First-principles data

Task: estimate the DFT (r2SCAN) result for CaNb₃S₆ (P6₃22, No. 182).
Answer: avg. Bader vol. (Ca) 14.1 Å³, avg. Bader vol. (Nb) 13.1 Å³ and avg. Bader vol. (S) 26.0 Å³

Task: estimate the DFT (r2SCAN) result for EuRh₆Si₄ (P6̄m2, No. 187).
Answer: avg. Bader vol. (Eu) 16.8 Å³, avg. Bader vol. (Rh) 16.5 Å³ and avg. Bader vol. (Si) 11.0 Å³

Q: What does r2SCAN+U give for Bi2NiTiO6 (R3)?
A: The avg. Bader vol. (Bi) is 17.6 Å³, the avg. Bader vol. (Ni) is 8.8 Å³, the avg. Bader vol. (Ti) is 6.9 Å³ and the avg. Bader vol. (O) is 12.3 Å³.

Task: estimate the DFT (r2SCAN) result for Sc₆Mg₅Ag (Cmmm, No. 65).
Answer: avg. Bader vol. (Sc) 16.9 Å³, avg. Bader vol. (Mg) 25.2 Å³ and avg. Bader vol. (Ag) 39.6 Å³

Task: estimate the r2SCAN+U result for K2PbNiF6 (Pmmn).
Answer: avg. Bader vol. (K) 20.3 Å³, avg. Bader vol. (Pb) 22.2 Å³, avg. Bader vol. (Ni) 8.7 Å³ and avg. Bader vol. (F) 15.8 Å³

Q: What does r2SCAN+rVV10 give for ScIrCl₆ (C2, No. 5)?
A: The avg. Bader vol. (Sc) is 9.5 Å³, the avg. Bader vol. (Ir) is 14.8 Å³ and the avg. Bader vol. (Cl) is 27.0 Å³.

Q: What does r2SCAN+rVV10 give for KCaRhCl6 (P-31c)?
A: The avg. Bader vol. (K) is 21.3 Å³, the avg. Bader vol. (Ca) is 13.2 Å³, the avg. Bader vol. (Rh) is 13.3 Å³ and the avg. Bader vol. (Cl) is 32.5 Å³.

Task: estimate the r2SCAN+rVV10 result for La₄PdPtI₂ (P2/m, No. 10).
Answer: avg. Bader vol. (La) 25.3 Å³, avg. Bader vol. (Pd) 34.3 Å³, avg. Bader vol. (Pt) 36.3 Å³ and avg. Bader vol. (I) 44.7 Å³